When the (010) face of Mg₅Cd [C2/m] (4.8 Å thin film) is calculated with PET-OMAD-S (machine-learned potential), the surface energy is 0.8 J/m2.
When the (100) face of MnFe₅ [P2/m] (4.8 Å thin film) is calculated with GGA-PBEsol, the mean distance to the nearest neighbour is 2.277 Å, the distance between the film's outermost nuclei is 3.624 Å and the shortest distance between two atoms is 1.977 Å.
We ran PET-OMat-S+D3(BJ) (machine-learned potential) on InGaSe₂ [P3̄m1] and found that its bulk modulus is 30 GPa.
We ran PET-MAD-S 1.6 (machine-learned potential) on a neutral As vacancy in RuAsP [Pmn2₁] (24-atom cell, chemical potentials of the pure elements) and found that its defect formation energy is 2.5 eV.
When the (101) face of RuNi [P4/mmm] (4.2 Å thin film) is calculated with GGA-PBEsol (remark: doubtful: it includes the strain energy of another functional's geometry), the surface energy is 2.3 J/m2.
When a neutral Y vacancy in YRh₃C [Pm3̄m] (cell size N_atoms = 40) is calculated with GGA-PBEsol, the mean outward shift of the defect site's first shell of neighbours is -0.013 Å and the largest shift of a host atom is 0.033 Å.
We ran PET-OMat-S (machine-learned potential) on BaZn₂Ga₂ [P4/nmm] and found that its elastic constant C44 is 30.36 GPa.
When SiS2-type beryllium bromide is calculated with DFT-LDA, the calculated band gap is 4.9 eV.